DFT results

Compound, Symmetry, Functional, Remark, Result
YCd2PO6, R-3, GAM, -, mean high-frequency relative permittivity 4.452; static refractive index n(0) averaged over directions 2.110; birefringence (ne − no) -0.062
Li3Ti3Ir3SnSi2, Imm2, PBEsol, doubtful, mean high-frequency relative permittivity 18.93; static refractive index n(0) averaged over directions 4.351
ScSbF6, C2/m, PBEsol, -, mean high-frequency relative permittivity 2.603; static refractive index n(0) averaged over directions 1.613
Lu6WO12, R-3, PBEsol, -, mean high-frequency relative permittivity 4.824; static refractive index n(0) averaged over directions 2.196; birefringence (ne − no) -0.048